{"formula": "Cs2MoO2S2", "sg": "P21/c", "xc": "r²SCAN+rVV10", "pressure derivative of the band gap [meV/GPa]": -37.5, "theoretical volume deformation potential of the band gap a_V [eV]": 0.66, "theoretical volume deformation potential of the minimum direct band gap [eV]": 1.08, "hydrostatic bulk modulus [GPa]": 17.6}
{"formula": "K3PbIrO6", "sg": "R-3c, rhombohedral", "xc": "r2SCAN meta-GGA", "pressure derivative of the band gap [meV/GPa]": -11.2, "theoretical volume deformation potential of the band gap a_V [eV]": 0.53, "theoretical volume deformation potential of the minimum direct band gap [eV]": 0.42, "logarithmic volume derivative of the magnetic moment": 0.22, "hydrostatic bulk modulus [GPa]": 47.0}
{"formula": "Sr2CaMoO6", "sg": "Pmmn", "xc": "r2SCAN meta-GGA", "pressure derivative of the band gap [meV/GPa]": 19.1, "theoretical volume deformation potential of the band gap a_V [eV]": -1.84, "theoretical volume deformation potential of the minimum direct band gap [eV]": -0.65, "hydrostatic bulk modulus [GPa]": 96.6}
{"formula": "CrNb2O6", "sg": "P42/mnm", "xc": "r²SCAN+U", "pressure derivative of the band gap [meV/GPa]": 6.9, "theoretical volume deformation potential of the band gap a_V [eV]": -1.64, "theoretical volume deformation potential of the minimum direct band gap [eV]": -1.74, "logarithmic volume derivative of the magnetic moment": 0.19, "hydrostatic bulk modulus [GPa]": 237}